With LAK on r²SCAN geometries, we obtain for the 24 In atoms in reduced-density amorphous InGaZnO4 (ρ = 4.75 g cm⁻³) (pristine, quenched model 2) (remark: such values missed their lab check, which had only other elements; a learned potential made the glass) a mean size of the quadrupole coupling C_Q of ¹¹⁵In (over all) of 211 MHz, a mean size of the quadrupole coupling C_Q of ¹¹⁵In (over the 4 bonded to 4 O) of 188 MHz, a mean size of the quadrupole coupling C_Q of ¹¹⁵In (over the 15 bonded to 5 O) of 200 MHz and a mean size of the quadrupole coupling C_Q of ¹¹⁵In (over the 5 bonded to 6 O) of 259 MHz.